Computed values

According to PET-MAD-S 1.6 (machine-learned potential), a neutral S-on-Mo antisite in TaMoS4 (P-3m1) (36-atom cell, from the pure elements) (remark: doubtful: it includes the strain energy of another functional's geometry) has an E_f of 6.17 eV.

According to MACE-MPA-0 (machine-learned potential), a neutral Fe-on-Al antisite (14-fold site) in YFe4Al8 (I4/mmm) (26-atom cell, from the pure elements) has an E_f of 0.83 eV.